Computed values

| formula | symmetry | system | functional | remark | result |
|---|---|---|---|---|---|
| gaseous Y(OEt)3 | - | name: triethoxoyttrium | G0W0@ωB97X-D3(BJ)//ωB97X-D3(BJ) | not checked against measurements | vertical ionization energy from occupied level 13 (counted from the HOMO, degenerate levels as one) 28.7 eV; vertical ionization energy from occupied level 14 (counted from the HOMO, degenerate levels as one) 29.4 eV; vertical ionization energy from occupied level 15 (counted from the HOMO, degenerate levels as one) 32.1 eV; vertical ionization energy from occupied level 16 (counted from the HOMO, degenerate levels as one) 32.5 eV |
| amorphous In-Ga oxide (In:Ga = 1:2) | - | Ga atom (bonded to 4 O at 1.83 to 1.91 Å), defect-free, quenched sample 7 | HSE06 on r2SCAN geometries | such values missed their lab check; a learned potential made the glass | nuclear quadrupole coupling constant C_Q of ⁷¹Ga 17.0 MHz |
| AlI–I bond-breaking step AlI2* → AlI* + I* on Al-terminated D023-ZrAl3(110) | - | - | rev-vdW-DF2 | this method missed its lab check | forward activation barrier from the adsorbed reactant 0.16 eV |
| CH3OH* → CH3O* + H* on Mo(110) precovered with 6.2 I/nm² | - | 1.12 nm² cell | RPBE//rev-vdW-DF2 | the reactant is unbound in this method, so this means little | forward activation barrier from the adsorbed reactant 0.48 eV |
| amorphous oxide of Ga and Zn in the atomic ratio 5:1 | - | Zn atom (bonded to 4 O at 1.93 to 2.09 Å), defect-free, quenched sample 7 | HSE06 on r2SCAN geometries | such values missed their lab check; a learned potential made the glass | ⁶⁷Zn quadrupolar coupling constant C_Q 23.4 MHz |
| zirconium carbide ZrC | No. 225 | silicon diffusion by exchange with a vacancy, on C's site, paired with a vacancy of C | RPBE on r2SCAN geometries | not checked against measurements | Eb(solute–vacancy), with Eb > 0 for attraction 0.12 eV |
| rearranged form of bare monoclinic HfO2(001), then modified (added HCl: 11.4 per nm²) | - | recoil ejection of H2O from the surface, kick along the outward normal to the group H2O as a whole, which has 1 O-Hf bond to the surface and whose O lies 2.31 Å below the highest atom, 1.06 nm² cell at 0 K, one trajectory after a recoil of 1.796 eV | r2SCAN molecular dynamics | may be off, as the trajectory didn't conserve energy well | H2O displacement along the outward normal at t = 11.8 fs 0.51 angstrom; H2O displacement along the outward normal at t = 25.3 fs 1.04 angstrom; H2O displacement along the outward normal at t = 40.3 fs 1.52 angstrom; H2O displacement along the outward normal at t = 59.8 fs 2.02 angstrom; H2O displacement along the outward normal at t = 85.3 fs 2.51 angstrom; H2O displacement along the outward normal at t = 119.8 fs 3.02 angstrom |
| alpha-cristobalite SiO2 (101) surface carrying 4.9 × 10¹⁴ single silanols/cm² | - | band of the free O-H stretch of hydrogen-bonded OH2 bonded to Y (one mode per cell) at the reacting site before the step Y-O-H* + HfCl4 → Y-O-HfCl3* + HCl (earlier: YCp3 binds at O-H and loses Cp as CpH, then H2O replaces the grafted group's Cp with OH, releasing CpH (twice)), 1.6 nm² cell | r2SCAN+rVV10 | not checked against measurements; one OH had gained or lost an atom beforehand, which the equation doesn't show; noisy force constants | absolute IR intensity A per cell (E-field perpendicular to the surface) 50 km/mol |